According to LAK on r²SCAN geometries, Zn2SnO4 (P4122) with Ce on 12.5% of the Zn sites (3.1×10²¹ cm⁻³) (periodic array of neutral dopants, site beside 4 O, at the undoped r2SCAN lattice, no spin-orbit coupling) (remark: not checked against measurements) has a Fermi-surface spectral weight of the unfolded band of 77 %, a relative Ce weight in the band's Fermi-surface states of 11 % and a site-projected band weight at the Fermi surface (replaced atom, before doping) of 3.6 %.
According to HSE06 on r²SCAN geometries, GaAs (F-43m) with Sn on 6.25% of the As sites (1.4×10²¹ cm⁻³) (periodic array of neutral dopants, at the undoped r2SCAN lattice, no spin-orbit coupling) (remark: not checked against measurements) has a Fermi-surface spectral weight of the unfolded band of 60 %, a relative Sn weight in the band's Fermi-surface states of 18 % and a site-projected band weight at the Fermi surface (replaced atom, before doping) of 4.4 %.
According to LAK on r²SCAN+rVV10 geometries, N-substituted 2H-MoS₂ (P63/mmc, 2.08% of S replaced, N_N = 7.7×10²⁰ cm⁻³) (periodically doped bulk layered solid, neutral dopants, cell held at the pristine r2SCAN+rVV10 size and shape, no spin-orbit interaction) (remark: not checked against measurements) has a Fermi-surface spectral weight of the unfolded band of 56 %, a relative N weight in the band's Fermi-surface states of 10 % and a site-projected band weight at the Fermi surface (replaced atom, before doping) of 0.6 %.